RPBE//rev-vdW-DF2 run on Al(CH3)2Cl* scission to Al(CH3)2* + Cl* on Al-terminated RuAl (100) precovered by 3.1 C5H5 (Cp) nm⁻², 1.61 nm² cell (remark: the barrier may be far too high, as the top wasn't joined to the reactant; no saddle, as the path falls straight to the products) finished: forward barrier on the proposed reaction coordinate, measured from the adsorbed reactant = 1.55 eV
rev-vdW-DF2 run on surface step Al(CH3)3F* → Al(CH3)2F* + CH3* on Al-terminated ZrAl3(110) with the D0₂₃ structure (remark: this method missed its lab check; no saddle was found on the path) finished: forward barrier on the proposed reaction coordinate, measured from the adsorbed reactant = 0.24 eV